Simulation summary

We ran PBEsol on HSE06 geometries on a B-on-Si substitution neighboring a vanadium-on-Si substitution in 4H-SiC (4H polytype, charge -1, spin 1/2, on the hexagonal site of Si and the quasi-cubic site of Si, about C1 symmetry, nucleus: C with 3 Si at 1.87 to 1.88 Å and 1 V at 2.02 Å, 2.02 Å from the atom with the most spin) and found that its isotropic ¹³C hyperfine coupling constant is -15.7 MHz, its dipolar ¹³C hyperfine coupling constant T (A∥ = a_iso + 2T) is 0.83 MHz and its spin density integrated over the atom's Voronoi cell is 0.000 electrons.